Calculated properties

crystal & space group & method & remark & magnetization M [μB per atom] \\
\hline
cubic ScCuSn & F$\bar{4}$3m & B3LYP & - & 0.00 \\
InTe2 & C2/m & r²SCAN+rVV10 & - & 0.00 \\
orthorhombic La$_{2}$AlSi$_{2}$ & Cmcm & r2SCAN & - & 0.12 \\
monoclinic MgAl$_{2}$S$_{4}$ & Pc & PBEsol & - & 0.00 \\
tetragonal IrSi$_{2}$ & P4/mmm & r2SCAN & - & 0.15 \\
orthorhombic ZnBeS$_{2}$ & Pna2$_{1}$ & r2SCAN & - & 0.00 \\
tetragonal CaCo$_{2}$Si$_{2}$ & I4/mmm & r2SCAN & - & 0.00 \\
tetragonal Zr$_{2}$PdH$_{2}$ & I4/mmm & PBE & - & 0.00 \\
trigonal Rb$_{2}$Li$_{6}$Pd & P$\bar{3}$m1 & r2SCAN & - & 0.00 \\
Fe4CoSi5 & R-3m & r2SCAN & the magnetic order is undecided & 0.14 \\
NaAlSi & P4/nmm & PBE & - & 0.00 \\
rhombohedral Li$_{2}$Er$_{8}$H$_{8}$S$_{9}$ & R3m & r2SCAN & 4f moments left out & 0.00 \\
rhombohedral Ba$_{7}$V$_{4}$O$_{17}$ & R$\bar{3}$m & r2SCAN & - & 0.00 \\
monoclinic ScBe$_{3}$AlC$_{3}$ & P2$_{1}$/m & r2SCAN & - & 0.00 \\
rhombohedral Na$_{2}$PdCl$_{6}$ & R$\bar{3}$ & HSE06+D3 & - & 0.00 \\
SrCaHg2O4 & R-3m & r2SCAN & - & 0.00 \\
tetragonal ThCuAsP & P4/nmm & r2SCAN & - & 0.00 \\
orthorhombic La$_{3}$Au$_{4}$Ge$_{4}$ & Pmmn & PBEsol & - & 0.00 \\
MgCu2-type ZrW$_{2}$ & - & PBE & - & 0.00 \\
ScCuPb & P63mc & r2SCAN & - & 0.00 \\
monoclinic CsNa$_{2}$BaH$_{5}$ & C2 & r2SCAN & - & 0.00 \\
orthorhombic ScMg$_{2}$ & Cmcm & r2SCAN & the magnetic order is undecided & 0.16 \\
monoclinic Y$_{2}$SiO$_{5}$ & P2$_{1}$/c & PBEsol & - & 0.00 \\
monoclinic NaHf$_{4}$P$_{5}$ & C2/m & r2SCAN & - & 0.00 \\